Simulation summary

r²SCAN+rVV10 gives an unsaturated Si bond (backing atoms Ge, Ge, O) in the vicinity of the boundary between HfO2/SiO2 and Si0.75Ge0.25(001) constrained to the Si in-plane lattice parameter (0.4 Å into the Si0.75Ge0.25 from interface 4, the lower (001) face of Si0.75Ge0.25 against SiO2, total charge 0, reaction: among the atoms of Si-H + HCl, a step that breaks Si-H, O-H and Hf-Cl and forms Si-Cl and H-H) (remark: one path at one site in one model; the products have a lower arrangement; not checked against measurements) an energy of the final state relative to the neutral passivated site alone and HCl in the gas of -0.80 eV.